Calculated properties

GaNb2C MAX phase (space group P63/mmc) / GGA-PBEsol / formation energy from the elements -0.62 eV/atom